First-principles data

DFT-r2SCAN run on Ca2Pt3Sn in R-3m finished: colour CIELAB (L*) = 84, colour CIELAB (a*) = 1, colour CIELAB (b*) = 5, colour CIELAB (C*) = 5
DFT-r2SCAN run on hexagonal HfNiIr in P6_3/mmc finished: colour CIELAB (L*) = 77, colour CIELAB (a*) = -3, colour CIELAB (b*) = 6, colour CIELAB (C*) = 6
DFT-r2SCAN run on cubic HfCoPdZn in F-43m finished: colour CIELAB (L*) = 77, colour CIELAB (a*) = -6, colour CIELAB (b*) = 9, colour CIELAB (C*) = 11
DFT-r2SCAN run on orthorhombic Au4BiSb in Amm2 finished: colour CIELAB (L*) = 82, colour CIELAB (a*) = 2, colour CIELAB (b*) = 0.00, colour CIELAB (C*) = 2